First-principles data

Formula & Symmetry & Case & Functional & Remark & Result & lab value \\
\hline
C3 N3 Ta2 W4 & P3m1 & - & r²SCAN & - & volume 10.6 Å³ per atom & - \\
C10H12Br2CuN4O2 & P-1 & under 2 GPa pressure & rVV10 & - & lowest optical phonon at the zone centre (negative if imaginary) 49.45 cm⁻¹ & - \\
Cu1 Ni2 Zr1 & I4/mmm & - & SevenNet-0 (machine-learned potential) & without LO-TO splitting & highest zone-center phonon 222 cm⁻¹ & - \\
VPO5 & P4/nmm & started as P4/n & DFT-LDA & doubtful: it includes the strain energy of another functional's geometry & formation energy -2.57 eV per atom & VPO5 (phase not stated): formation enthalpy = -1658.5 kJ/mol (298 K) \\
Ba2 Sn1 Te3 & C2/c & +0.75% biaxial strain parallel to (001) & GGA-PBEsol & - & electron effective mass 0.53 electron masses & - \\
Mn1 Pd4 Sc3 & P4/mmm & - & r²SCAN & - & density of states within about 0.2 eV of the Fermi level 0.561 states/eV per atom; spin polarisation near the Fermi level 1.90 %; largest spin moment on one atom 3.881 μB & - \\
Hf1 S2 Se4 Ti2 & P3m1 & - & r2SCAN+D3(BJ) & - & bulk modulus 39 GPa & - \\
Hf1 Se2 Te2 V1 & P3m1 & - & r2SCAN+D3(BJ) & doubtful & lattice constant c 25.53 Å & - \\
Bi1 O6 Rb1 V2 & I-42m & - & GGA-PBEsol & doubtful & volume 11.3 Å³ per atom & - \\
Al1 Ba2 Pt1 & R3m & - & r2SCAN+rVV10 & - & density of states within about 0.2 eV of the Fermi level 1.029 states/eV per atom; mean Fermi velocity 2.857 10⁵ m/s & - \\
Cu3 La3 Sb4 & I-43d & +0.75% biaxial strain parallel to (110) & r²SCAN & - & density 7.440 g/cm³; mean distance to the nearest neighbour 2.823 Å; shortest distance from Cu to its first shell of neighbours 2.728 Å; longest distance from Cu to its first shell of neighbours 3.045 Å; strain normal to the (110) plane -0.433 % & - \\
N2 Ni3 & R-3c & - & GGA-PBEsol & without LO-TO splitting & highest zone-center phonon 511 cm⁻¹ & - \\
Cu4 In2 Sn1 & R-3m & in the Au4In2Sn lattice & GGA-PBEsol & - & mean distance to the nearest neighbour 2.754 Å; mean distance from the Cu site to its 6 nearest neighbours 2.776 Å & - \\
TiSi2-type RuAl2 & - & ε_[010] = +1.2%, uniaxial & PET-OMat-S+D3(BJ) (machine-learned potential) & - & volume 13.7 Å³ per atom & - \\
Ba2Y2S5 & Ima2 & - & PET-OMAD-S (machine-learned potential) & without LO-TO splitting & highest zone-center phonon 376 cm⁻¹ & - \\
A15 vanadium-gallium & - & magnetic ordering: ferromagnetic & GGA-PBEsol & - & volume 13.2 Å³ per atom & - \\